| Formula | Space group | Case | Method | Remark | Result |
|---|---|---|---|---|---|
| Nb-Mo-Sn compound Nb5MoSn2 | P-4m2 | neutral C_i defect, 32-atom supercell | SG4 | - | density of states within about 0.4 eV of the Fermi level 0.840 states/eV per atom |
| Ti-Ta-Mo compound TiTa2Mo5 | I4/mmm | neutral Ti_Mo defect (next to 8 Mo), 32-atom supercell | HSE06 | - | density of states within about 0.4 eV of the Fermi level 0.783 states/eV per atom |
| ordered In0.4Al0.6P | C2 | - | r2SCAN | - | lowest optical phonon at the zone centre (negative if imaginary) 91.34 cm⁻¹ |
| Sc8Se3S4 | C2/m | neutral V_Sc defect (next to 3 S and 2 Se), 30-atom supercell | r2SCAN | - | density of states within about 0.4 eV of the Fermi level 0.483 states/eV per atom |
| Mn3PtS8 (manganese platinum sulfide) | R-3m | atomically thin sheet, 2L | LDA | - | largest spin moment on one atom 2.954 μB |
| CuInSTe | Cc | (010) surface, 4.1 Å film | HSE03 | - | electron affinity 3.48 eV |
| Ca-Y-Pt compound CaYPt2 | Amm2 | (010) facet, 9.6 Å thick | optB88-vdW | - | density of states within about 0.2 eV of the Fermi level 0.577 states/eV per atom |
| Ca2Ag4ZnAl3 | P-4m2 | - | LDA | - | density of states within about 0.4 eV of the Fermi level 0.476 states/eV per atom |
| Ga3NAs2 | C222_1 | neutral V_Ga defect (next to 1 N), 24-atom supercell, referenced to the pure elements | TM | doubtful: it includes the strain energy of another functional's geometry | defect formation energy 2.48 eV |
| Fe-Co-Pd-Ni compound Fe4CoPdNi2 | Pm | neutral V_Ni defect (site 4 of 4), 48-atom supercell, referenced to the pure elements | SevenNet-l3i5 (machine-learned potential) | - | defect formation energy 1.15 eV |
| Co-Pt-Ni-Al compound Co2PtNi3Al6 | P2/m | (100) facet, 18.3 Å thick | AM05 | - | net moment 0.03 μB per atom |
| MgY4Te5 (magnesium yttrium telluride) | I4/m | - | r2SCAN | - | density of states within about 0.4 eV of the Fermi level 0.569 states/eV per atom |